First-principles data

Within r2SCAN, trigonal Rb₃NaCa₂F₉ (P3̄m1) is found to have an average net Bader charge per Rb atom of 0.91 e, an average net Bader charge per Na atom of 0.90 e, an average net Bader charge per Ca atom of 1.65 e and an average net Bader charge per F atom of -0.77 e.

monoclinic Ba₆Bi₂AsN (P2₁/c) was studied in r²SCAN+rVV10, where its average net Bader charge per Ba atom equals 1.25 e, its average net Bader charge per Bi atom equals -1.85 e, its average net Bader charge per As atom equals -1.88 e and its average net Bader charge per N atom equals -1.91 e.